DFT results

LDA gives a substitutional Mn impurity at the Ti site in CoTiSi [P-62m] (16.7% Mn) a DOS near EF (about ±0.4 eV) of 0.797 states/eV per atom, an electron spin polarization in an energy window around EF of -4.97 %, a total spin magnetic moment of the cell of 2.232 μB and a largest single-site spin moment (m_max) of 1.759 μB.
PET-OMat-S (machine-learned potential) gives In4BiP3 [Imma] a V/N of 31.1 Å³/atom.
AM05 predicts that a neutral Pd-on-Sc antisite defect in NiPdScMg [F-43m] (32-atom cell) has a DOS near EF (about ±0.4 eV) of 0.578 states/eV per atom.
HSE06 predicts that neutral interstitial S in In₅Te₂SeS₂ [C2/m] (30-atom cell) has a DOS near EF (about ±0.4 eV) of 0.283 states/eV per atom.
r2SCAN gives a neutral Ru vacancy in a sheet of RuS (36-atom cell) (remark: doubtful) an electron work function of 4.77 eV.
r2SCAN predicts that a neutral Ca vacancy (5-fold site) in CdCa₂As₂ [Cmc2₁] (30-atom cell) has a mean outward relaxation of the nearest neighbours around the defect of 0.127 angstrom and a largest atomic shift in the host crystal of 0.453 angstrom.
HSE06 gives a HfCu₂Rb₂Te₄(010) slab [C2/m] (8.3 Å film) an IP of 4.36 eV.
SCAN+rVV10 predicts that a UAsTe(100) slab [P4/nmm] (6.1 Å film) has a largest single-site spin moment (m_max) of 2.650 μB.
rMS-RPBEl predicts that a Mn₂TaGe(110) slab [Fm-3m] (10.4 Å film) has a DOS near EF (about ±0.2 eV) of 0.627 states/eV per atom, an electron spin polarization in an energy window around EF of -7.52 % and a largest single-site spin moment (m_max) of 3.430 μB.
PBEsol+DMFT predicts that a substitutional Al impurity at the Sb site in SnNi₂Sb [Pmmn] (1 in 8) has a maximum long-time d-shell magnetic moment in the paramagnetic phase of 0.057 μB and a largest unscreened (instantaneous) d-shell local moment of 0.966 μB.
r2SCAN+D3(BJ)-ATM predicts that the (110) surface of Y2ScCu3 [P4/mmm] (9.5 Å film) has a surface energy σ of 1.37 J/m^2.
HISS predicts that an Al₅CuRh₄(101) slab [P4/mmm] (11.6 Å film) has an electron work function of 3.73 eV.
r2SCAN gives InCuY₄ [P2₁/m] an a of 5.303 angstrom, a cell parameter along the b axis of 7.129 angstrom and a c-axis length of 8.693 angstrom.
r2SCAN predicts that Zn8In8PO19 [R3m] has a largest single-site spin moment (m_max) of 0.321 μB.
HSEsol predicts that a CsGeSbBr₆(11-20) slab [P312] (7.2 Å film) has an EA of 3.24 eV.
r2SCAN gives AlOsMoLi [F-43m] a DOS near EF (about ±0.2 eV) of 0.104 states/eV per atom.
vdW-DF-C09 gives an InMoO₄(010) slab [Cmmm] (6.8 Å film) (remark: doubtful) an electron work function of 4.78 eV.
HSE12s predicts that the (10-10) surface of Hf3RhCo2Al3 [P-62m] (5.9 Å film) (remark: doubtful) has a DOS near EF (about ±0.2 eV) of 0.767 states/eV per atom.
r2SCAN gives a substitutional Se impurity at the Te site in In₃SbTe₂ [P-3m1] (1 in 8) an a of 4.343 angstrom, a c-axis length of 10.64 angstrom, an avg. dopant–NN distance (6 neighbors) of 3.043 angstrom and a relative variation of the volume per atom of -1.432 %.
r2SCAN predicts that a substitutional Cd impurity at the Mg site in Rh₄ScMg [F-43m] (1 in 4) has a DOS near EF (about ±0.4 eV) of 0.831 states/eV per atom.
TM predicts that a NiMoSrP₂(100) slab [I-4m2] (3.9 Å film) (remark: doubtful: differences from other cells or methods may come from unequal k-meshes, smearings or other settings) has a largest single-site spin moment (m_max) of 1.304 μB.
HSE06 gives a CaRb₂Br₄(110) slab [C2/m] (8.2 Å film) an EA of 1.92 eV.
r2SCAN predicts that In substituting for Cu in Cu2CdGeTe4 [I-42m] (1 in 8) has a calculated energy gap between occupied and unoccupied states of 0.000 eV.
r2SCAN predicts that LiGaSeS [I212121] has an E_f of -1.13 eV per atom.
r2SCAN predicts that MnTi₃Zr₂Sc₂P₄ [Cmm2] has an E_f of -1.12 eV per atom.
HSE06 gives K₃HWOS₄ [Pmn2₁] an a of 9.697 angstrom, a cell parameter along the b axis of 6.471 angstrom and a c-axis length of 8.242 angstrom.
r2SCAN predicts that an IrSbP(010) slab [P2₁/c] (9.3 Å film) has an avg. NN distance rNN of 2.381 angstrom, a film thickness measured between the outermost atomic centers of 7.945 angstrom and a closest atom–atom distance of 2.221 angstrom.
LDA gives Bi₃Te₂Se₂ [C2/m] (remark: doubtful: it includes the strain energy of another functional's geometry) an E_f of -0.23 eV per atom.
HSE06 gives the (010) surface of SrAg2Te2 [C2/c] (8.8 Å film) a surface energy σ of 0.46 J/m^2.
r2SCAN+SOC gives V₂HfP [Cmcm] a calculated electronic band gap of 0.00 eV.
HSEsol gives a substitutional Cd impurity at the Al site (8-fold site) in Al₆Cu₃Ni₂Co [Cmmm] (4.17% Cd) a DOS near EF (about ±0.4 eV) of 0.206 states/eV per atom, an electron spin polarization in an energy window around EF of -5.83 %, a total spin magnetic moment of the cell of 4.072 μB and a largest single-site spin moment (m_max) of 1.287 μB.
PBEsol gives the (110) surface of Au2GaSb [I-42d] (11.2 Å film) (remark: doubtful: the cells may differ in a second way, such as a distortion that only some of them made, so their differences needn't come from the stated change) an electron work function of 4.61 eV.